Simulation summary

crystal; space group; theory; remark; ΔH_f [eV per atom]
GaN2Y; R-3m, no. 166; LDA; -; -1.35
ordered ScAgCuIn0.5Ga0.5; P-4m2, no. 115; r²SCAN+SOC; -; -0.32
GeSb2Zn; R3m, no. 160; PBEsol; -; 0.06
Ba2GaO4; I4/mmm, no. 139; LDA; doubtful: it includes the strain energy of another functional's geometry; -2.56
NiO6PtSr2; R-3, no. 148; LDA; doubtful: it includes the strain energy of another functional's geometry; -1.90
CoCs5O2Se; P4/mmm, no. 123; r2SCAN; -; -1.24
cubic perovskite BaNpO3; -; TM; -; -3.04
Cl4Cs2F2Pb; I4/mmm, no. 139; PBEsol; -; -1.75
AsBrTe; P3m1, no. 156; PET-OMat-S+D3(BJ) (machine-learned potential); -; -0.36
Sc2Pb3Ge; Pm; HSE06; doubtful: it includes the strain energy of another functional's geometry; -0.30
Na2HfF6; P-31m; PET-MAD-S 1.6 (machine-learned potential); -; -3.67
Cs2AlInC4O12; P-1; rMS-RPBEl; -; -1.63
ordered In0.5Ga0.5P0.75Sb0.25; Cm, no. 8; PBEsol; -; -0.15
AsCaS3; R-3, no. 148; rev-vdW-DF2; -; -0.94
Fe2PtV3; P3m1, no. 156; MACE-MPA-0 (machine-learned potential); -; -0.02
Co5Mo2Ru; Amm2, no. 38; MACE-MPA-0 (machine-learned potential); -; -0.02